Computed values

With vdW-DF3-opt2, we obtain for cubic Laves phase LaRu2 a spin moment of La of 0.00 μB and a spin moment of Ru of 0.00 μB. With DFT-LDA, we obtain for dhcp lanthanum (#194) a spin moment of La of 0.00 μB. With RPBE, we obtain for La5Ge3 (P63/mcm) a spin moment of La of 0.00 μB. With B3LYP, we obtain for La5Si3 (I4/mcm) a spin moment of La of 0.10 μB.